Calculated properties

Crystal & Space group & System & Method & Remark & Result \\
\hline
amorphous Ga-Zn oxide (Ga:Zn = 1:1) & - & Ga atom (neighbours O at 1.86, 1.86, 1.88 and 2.04 Å; H at 1.77 Å; nearest metal Ga at 2.79 Å; 1.77 Å from the defect) at an O vacancy holding two H (charge +2; as one H on metal and a hydroxyl; the missing O was bonded to 2 Ga and 1 Zn; nearest metals Ga at 1.7 Å, Ga at 1.9 Å, Zn at 2.3 Å, Zn at 2.7 Å and Ga at 3.4 Å) & LAK on r2SCAN geometries & such values missed their lab check; a learned potential made the glass & ⁷¹Ga quadrupolar coupling constant C_Q 13.3 MHz; η (EFG) 0.84 \\
amorphous SiO2 with one OH group to six Si (modelled as Si36O75H6) & - & reaction Si-O + H2S → Si-SH + H-O of one molecule with one Si-O bond, at one 1.61 Å bond picked for a low product, with the attacked Si bonded to 4 O, and the leaving O to 2 Si at an angle of 141° to the bond & r2SCAN+rVV10 & barely checked against measurements; the glass is a bond-switching model; probably about 0.2 eV too low, to judge by coupled cluster on molecules & TS energy (relative to the isolated molecule and bare glass) 1.56 eV; ΔE‡ relative to the molecule's lowest minimum beside the bond 1.87 eV \\
Rh & Fm-3m & cleavage through a sheet of Ca on Rh sites in the (111) plane, 4.0 Ca per nm² or 1 per 4 primitive cells of the plane, neutral cell, cut between atomic planes 2.19 Å apart & r2SCAN+rVV10 on r2SCAN geometries & not checked against measurements; r2SCAN probably overstates the clean faces' magnetism & ideal work of separation to form two relaxed surfaces 4.06 J/m^2 \\
clean InAs(001)-(2×4)β2 & - & neutral Ga atom on In's site, 2.96 nm² surface cell & RPBE//r2SCAN+rVV10 & r2SCAN+rVV10 missed its lab check & ΔE_seg(6→2, 4-fold site), negative = favourable 0.16 eV; segregation energy from the sixth atomic layer to the second atomic layer (a threefold site), negative if favourable 0.09 eV; energy change on moving the atom from the sixth to the fourth layer -0.03 eV \\
the reaction H2O2* → 2 OH* on Mo(110) precovered with 2.3 (Cp) per nm² & - & 1.75 nm² cell & optB88-vdW//rev-vdW-DF2 & the same calculation in rev-vdW-DF2 missed its lab check on clean surfaces' barriers; no saddle, as the path falls straight to the products; a reactant or product has no intact minimum & peak energy of the proposed pathway relative to the adsorbed products at infinite separation 5.20 eV; E_max(proposed path) − E(gas-phase reactant) -0.91 eV \\
(La,Nb)-codoped HfO2 in the non-polar Pbcn phase, with La on 6.25% and Nb on 6.25% of cation sites & - & film constrained in plane to the (001) net of the polar phase, biaxially strained by 0%, own lowest-energy orientation, alloy modeled by one Hf28La2Nb2O64 SQS & HSE06 on r2SCAN+rVV10 geometries & not checked against measurements & calculated bandgap (counting any defect levels) 5.02 eV \\
wurtzite AlN & P63mc & Li on Al's site next to Ti on Al's site, charge +1, spin 1, about C1 symmetry, nucleus: N with 3 Al at 1.89 to 1.90 Å and 1 Li at 2.28 Å, 3.45 Å from the atom with the most spin & DD-PBE0 on HSE06 geometries & the ground state is unsure & ¹⁴N isotropic hyperfine coupling constant 9.92 MHz; ¹⁴N dipolar HFCC A_dip (A∥ = A_iso + 2A_dip) 17.0 MHz; ¹⁴N nuclear quadrupole coupling constant 5.41 MHz; site spin magnetisation (Voronoi-cell integration) 0.730 electrons \\
free-standing wurtzite (P6_3mc) ZnO(0001) slab with 7 cation layers & - & 2×2 slab, 2 OH⁻ on the positive face and 2 H⁺ on the negative face, 1 Ca on the Zn sublattice per 36 Å² cell, in the outermost cation layer next to the H⁺-covered face & r2SCAN+rVV10 & not checked against measurements; sensitive to the arrangement of H & change in E_vac(positive polar face) − E_vac(negative polar face) due to doping 0.04 eV \\